Simulation summary

Q: What does PBE give for V2CO in P4/mmm (remark: not the ground state)?
A: The ρ is 5.883 g cm⁻³, the mean distance to the closest neighbouring atom is 2.085 Å, the unit-cell parameter a is 2.948 Å, the length of lattice vector c is 4.219 Å and the average of the 6 shortest interatomic distances from the O site is 2.093 Å.

Q: What does r²SCAN give for NaAs2 in Fd-3m?
A: The ρ is 4.449 g cm⁻³, the mean distance to the closest neighbouring atom is 2.999 Å, the unit-cell parameter a is 8.021 Å and the average of the 6 shortest interatomic distances from the As site is 2.836 Å.

Q: What does r²SCAN give for TiAl3 in Pmm2?
A: The ρ is 3.357 g cm⁻³, the mean distance to the closest neighbouring atom is 2.785 Å, the unit-cell parameter a is 2.785 Å, the cell parameter along the b axis is 4.668 Å, the length of lattice vector c is 4.902 Å and the minimum Al–neighbor distance d_min is 2.785 Å.
As measured, TiAl3 (I4/mmm) has a density of 3.36 g/cm³.

Q: What does PBEsol give for ZrNbPd2Si4 in Pm?
A: The ρ is 6.829 g cm⁻³, the mean distance to the closest neighbouring atom is 2.501 Å, the unit-cell parameter a is 4.825 Å, the cell parameter along the b axis is 3.697 Å, the length of lattice vector c is 6.944 Å and the lattice angle β of the conventional cell is 91.07 deg.